Computed values

Q: What does DD-RSH-CAM give for the point defect Br_O in ferroelectric lithium niobate (R3c)?
A: The Br–O nearest-neighbour bond length for charge +7 is 1.63 Å, the magnitude of the Br displacement from its lattice site for defect charge +7 is 2.09 Å, the Br–O nearest-neighbour bond length for charge +5 is 1.69 Å, the magnitude of the Br displacement from its lattice site for defect charge +5 is 1.56 Å, the Br–Li nearest-neighbour bond length for charge +1 is 2.29 Å and the magnitude of the Br displacement from its lattice site for defect charge +1 is 0.41 Å.

Q: What does DD-RSH-CAM give for the point defect Br_O in monoclinic hafnium oxide (substitutional on Wyckoff letter e (multiplicity 4), CN(Hf) = 3, CN(O) = 1, overall mean neighbour distance 2.19 Å)?
A: The Br–O nearest-neighbour bond length for charge +3 is 1.96 Å and the magnitude of the Br displacement from its lattice site for defect charge +3 is 1.58 Å.

Q: What does HSE give for the point defect Br_O in magnesium aluminate spinel (Fd-3m) (remark: this charge state isn't settled)?
A: The Br–O nearest-neighbour bond length for charge +3 is 2.47 Å and the magnitude of the Br displacement from its lattice site for defect charge +3 is 0.82 Å.

Task: estimate the HSE result for the point defect Br_F in rhombohedral yttrium oxyfluoride (R-3m) (remark: this charge state isn't settled).
Answer: Br–O nearest-neighbour bond length for charge +2 1.99 Å, magnitude of the Br displacement from its lattice site for defect charge +2 1.97 Å, Br–Y nearest-neighbour bond length for charge 0 2.62 Å, magnitude of the Br displacement from its lattice site for defect charge 0 0.15 Å, Br–Y nearest-neighbour bond length for charge -2 2.63 Å and magnitude of the Br displacement from its lattice site for defect charge -2 0.30 Å